With GGA-PBEsol, we obtain for the (10-11) surface of HfNi6Ge6 in P6/mmm (3.8 Å film) a work function φ of 4.70 eV.

With HISS, we obtain for the (110) surface of CuZnBi in F-43m (8.7 Å film) (remark: doubtful) a work function φ of 3.90 eV.

Calculations on a neutral Se vacancy defect (VSe) (site 5 of 6) in a sheet of SnTiSSe3 (36-atom simulation cell) with HSE12s (remark: doubtful) yield a work function φ of 5.51 eV.

With GGA-PBEsol, we obtain for a (11-20) slab of rhombohedral CuNiCo5 in No. 160 (4.9 Å thin film) a work function φ of 4.52 eV.

Calculations on a (100) slab of tetragonal Ga3PtBa in No. 107 (6.7 Å thin film) with optB88-vdW yield a work function φ of 3.67 eV.

Calculations on the (110) surface of Sc4AgCu in P4/mmm (9.1 Å film) with vdW-DF-cx yield a work function φ of 2.70 eV.

Calculations on the (11-20) surface of TiNbMo2N4 in P-6m2 (7.1 Å film) with r²SCAN yield a work function φ of 3.77 eV.

Calculations on a (100) slab of tetragonal Sc4SbTe3 in No. 139 (14.5 Å thin film) with HISS yield a work function φ of 3.21 eV.

Calculations on a (100) slab of tetragonal Hf2Ge in No. 140 (9.8 Å thin film) with GGA-PBEsol yield a work function φ of 3.17 eV.

With optB88-vdW, we obtain for the (110) surface of Ca2PtPd in Fm-3m (9.7 Å film) a work function φ of 3.26 eV.

With rVV10, we obtain for a sheet of monoclinic V2PdTe6 in No. 12 (1-layer) a work function φ of 4.90 eV.

With HSE, we obtain for a (100) film of Au3BaGe (film thickness ~12 Å, plane indexed on the ordered lattice, Ag replacing the outermost Au atoms) a work function φ of 3.60 eV.

Calculations on a (100) film of CoCeGe3 (thickness ~11 Å, Y replacing the outermost Ce atoms) with GGA-PBEsol yield a work function φ of 4.22 eV.

Calculations on a (100) slab of tetragonal Pd4Pt4Mg in No. 139 (8.3 Å thin film) with MVS yield a work function φ of 4.76 eV.

With GGA-PBEsol, we obtain for a sheet of V2PtTe6 a work function φ of 4.85 eV.

Calculations on a (10-11) slab of rhombohedral In3Se2 in No. 166 (10.5 Å thin film) with GGA-PBEsol yield a work function φ of 4.39 eV.

With rev-vdW-DF2, we obtain for a (110) slab of B2 HgCa (13.1 Å thin film) a work function φ of 3.33 eV.

With r2SCAN+D3(BJ)-ATM, we obtain for a (100) slab of tetragonal In2AgAsSe2 in No. 119 (6.4 Å thin film) a work function φ of 4.67 eV.

With GGA-PBEsol, we obtain for a (110) film of ZnCuTi4 (~10 Å thick) (remark: doubtful: the cells may be in different spin or electronic states, so their differences needn't come from the stated change) a work function φ of 4.07 eV.

Calculations on a (110) slab of tetragonal TiZr2HfN4 in No. 99 (4.5 Å thin film) with r2SCAN+SOC yield a work function φ of 2.65 eV.

With rev-vdW-DF2, we obtain for the (110) surface of Nb5W3 in P4/mmm (9.1 Å film) a work function φ of 4.71 eV.

With vdW-DF3-opt2, we obtain for a (001) slab of tetragonal Al3Mo5 in No. 140 (11.1 Å thin film) a work function φ of 4.64 eV.

Calculations on the (101) surface of InBi in P4/nmm (6.9 Å film) with HSE yield a work function φ of 4.05 eV.

With r2SCAN+rVV10, we obtain for a (110) slab of tetragonal Ni4Si in No. 87 (7.7 Å thin film) a work function φ of 4.49 eV.